Simulation summary

BaSrTi2O6 (P4/mmm), +1.6% uniaxial strain along [001], other dimensions held by PBE → mean NN distance 2.157 Å, minimum first-shell distance around Ti 1.976 Å, longest Ti bond length in the first coordination shell 2.069 Å
MnCu3KS4 (#215) by PBEsol → ΔEf -0.45 eV per atom
BiInSeTe2, sheet by PW91 (remark: doubtful) → conduction band minimum below the vacuum level 4.18 eV
ordered Cd0.5Mg0.5S0.5Se0.5 (#25) by TASK → me* 0.26 mₑ
TaSbO5 (#6) by vdW-DF-C09 → me* 0.48 mₑ
ordered Cd0.5Zn0.5S0.5Se0.5 (#156), +3.38% shear deformation between [0001] and [11-20] by PBE → mean NN distance 2.484 Å, minimum first-shell distance around Se 2.477 Å, longest Se bond length in the first coordination shell 2.624 Å
Hf2ZrC2N (P-3m1), on the lattice of Hf2TaC2N by LAK → DOS within ~0.2 eV of EF 0.141 states/eV per atom
Hf3SrBa2O9 (#123) by PBE (remark: doubtful) → reciprocal of the direction-averaged inverse hole effective mass 1.257 mₑ